Calculated properties

According to HSE06 ΔSCF on r2SCAN geometries, an O atom (neighbours Ga at 1.83 Å (which has 4 O), In at 2.18 Å (5 O), In at 2.21 Å (5 O); 2.43 Å from the defect) at interstitial H (charge -1; as H on metal; nearest metals Ga at 1.6 Å, In at 2.5 Å, In at 2.7 Å, Ga at 3.2 Å and Ga at 3.3 Å) in amorphous indium gallium zinc oxide with an atomic ratio of In:Ga:Zn = 3:2:1 (remark: not checked against measurements; a learned potential made the glass; usually not the lowest form at this charge; includes a lasting rearrangement of the glass; without the cell's charged background, about 0.2 eV higher per unit of positive charge) has a ΔBE(O 1s) relative to the O mean in the defect-free film of 0.05 eV. According to r2SCAN+rVV10 on r2SCAN geometries, an Ru atom inserted into amorphous MgSiO3 (charge 0, mean over cells' lowest sites) (remark: not checked against measurements; a learned potential made the glass; the glass settled further in some cells) has a formation energy with μ_Ru = E(bulk Ru) of 4.21 eV and an E_sol (ref. free Ru atom) of -2.46 eV. According to r2SCAN-D4//ωB97X-D3(BJ), the gas-phase dissociative electron attachment e⁻ + MoF5(SMe) → MoF4(SMe) + F⁻ (remark: not checked against measurements) has a reaction threshold energy from thermochemistry at 0 K of 0.22 eV. According to r2SCAN meta-GGA, an H atom (neighbours In at 2.27 Å (which has 4 O), In at 2.35 Å (6 O); nearest O at 2.10 and 2.27 Å) with the most spin in its sphere at interstitial H (charge 0; as H on metal; nearest metals In at 2.3 Å, Ga at 2.3 Å, In at 2.4 Å, Ga at 2.4 Å and Ga at 2.9 Å) in amorphous In-Ga-Zn oxide (In:Ga:Zn = 2:2:1) (remark: a learned potential made the glass; this form is never the stable one in HSE06) has an atomic s spin population ρ_s in the PAW sphere of 0.304 electrons. According to B2GP-PLYP-D3(BJ)//ωB97X-D3(BJ), the gas-phase dissociative electron attachment e⁻ + Si(NEt2)(OMe)2 → Si(NEt2)(OMe) + OCH3⁻ (remark: not checked against measurements) has a reaction threshold energy from thermochemistry at 0 K of 1.28 eV. According to rev-vdW-DF2, HCHO(ads) → HCO(ads) + H(ads) on hexagonal MoSi2(10-11) (Si termination) (remark: this method missed its lab check) has a barrier height from the adsorbed reactant to the transition state of 0.97 eV and a saddle-point energy with respect to the gaseous reactant of -0.94 eV. At the DFT-LDA level, polar orthorhombic (Pca21) HfO2 ((111) film at +1% biaxial strain, uniform polarization reversal with the polar and spacer layers swapping roles) (remark: not checked against measurements) shows an energy barrier to polarisation reversal, ΔE_b of 115.8 meV per formula unit and a P_sp (half the switching charge along c) of 54.6 μC cm⁻². According to ωB97M-V//r2SCAN+rVV10, a full inhibitor layer of 1-hexene (bound by BuCHCH2 + H* → C6H13*) on a-SiO2 with an OH site density of 4.1 sites/nm² (1.45 nm² cell, 3.4 molecules per nm²) (remark: r2SCAN+rVV10 missed its lab check on layers' densities and losses; one patch of a glass that a learned potential made; the slab has a lower form; this layer may not form) has a mean energy of reaction per molecule of -1.12 eV and a ΔE for re-adding the most weakly bound molecule to the layer of -1.15 eV.